{"formula": "tetragonal ZnHfN2", "sg": "I-42d", "xc": "r²SCAN", "total energy with respect to the P3m1 structure [meV/atom]": 97.92}